{"formula": "BeCd3Se2Te2", "sg": "Pmm2", "xc": "r2SCAN+rVV10", "volume per atom [Å^3/atom]": 28.2}
{"formula": "ordered In0.75Al0.25As", "sg": "P3m1", "xc": "r²SCAN", "remark": "without LO-TO splitting", "maximum zone-center phonon frequency (no LO-TO splitting) [cm-1]": 353}
{"formula": "LiAlO2", "sg": "Pna21", "xc": "HSE", "remark": "without LO-TO splitting", "maximum zone-center phonon frequency (no LO-TO splitting) [cm-1]": 829}
{"formula": "NiIrW2", "sg": "Pmmm", "case": "with the lattice vectors of W2IrPt", "xc": "r²SCAN", "bulk resistivity at room temperature [uOhm cm]": 23.9}
{"formula": "Al2WTa", "sg": "Pm", "xc": "r²SCAN", "volume per atom [Å^3/atom]": 15.8}
{"formula": "CuCdCsSe2", "sg": "Cmme", "case": "with the lattice vectors of CsMgCuSe2", "xc": "DFT-LDA", "calculated E_gap [eV]": 1.58}
{"formula": "IrRuSrAs2", "sg": "I-4m2", "xc": "HSE", "density of electronic states g(E) within roughly 0.2 eV on either side of the Fermi level [states/eV per atom]": 0.285}
{"formula": "In2Ag", "sg": "Fm-3m", "xc": "r²SCAN", "lattice parameter along the a axis [Å]": 6.613, "mass density [g/cc]": 7.750, "average nearest-neighbor distance [Å]": 2.864, "avg. distance from Ag to its 8 NNs [Å]": 2.864}
{"formula": "Ru2NbZr", "sg": "P4/mmm", "xc": "r2SCAN+SOC", "ΔHf [eV/atom]": -0.46}
{"formula": "CuRu", "sg": "P4/nmm", "xc": "r2SCAN+SOC", "remark": "doubtful: it includes the strain energy of another functional's geometry", "ΔHf [eV/atom]": 0.16}
{"formula": "InGaAsSb", "sg": "P21/m", "case": "on the lattice of InGaPSb", "xc": "TM", "calculated E_gap [eV]": 0.00}
{"formula": "Rh5Nb", "sg": "Cmmm", "case": "biaxially strained by +1.2% in the (001) plane", "xc": "r²SCAN", "maximum first-shell bond length around niobium [Å]": 2.735, "ε⊥ (normal to the (001) plane) [%]": -1.113}